Compound, Case, Functional, Remark, "log10(s_r) at 300 °C, with s_r the reactive sticking coefficient without blocking by the layer"
dissociation of adsorbed HCOOH into adsorbed COOH and H on the Ru(0001) surface precovered with 1.9 MeCp ligands per nm², 1.59 nm² cell, harmonic transition-state theory on optB88-vdW//rev-vdW-DF2, the same calculation in rev-vdW-DF2 missed its lab check on clean surfaces' barriers; any barrier to entering the layer is left out, 0.0